Task: estimate the PBE result for rhombohedral GdAgS2 (R-3m, no. 166).
Answer: density 6.24 g/cm³, energy above competing phases 52 meV/atom and cohesive energy 4.38 eV/atom

Task: estimate the r2SCAN+U result for rhombohedral CrGaO2 (R-3m, no. 166).
Answer: density 5.68 g/cm³, energy above competing phases 98 meV/atom and states at Fermi level 0.04 per eV per atom

Q: What does r2SCAN+U give for tetragonal MoWRa2O6 (I4/mmm, no. 139)?
A: The density is 9.64 g/cm³ and the energy above competing phases is 12 meV/atom.

Q: What does PBE give for HfCo3B2 (P6/mmm)?
A: The density is 10.18 g/cm³, the energy above competing phases is 15 meV/atom, the cohesive energy is 6.24 eV/atom and the states at Fermi level is 0.43 per eV per atom.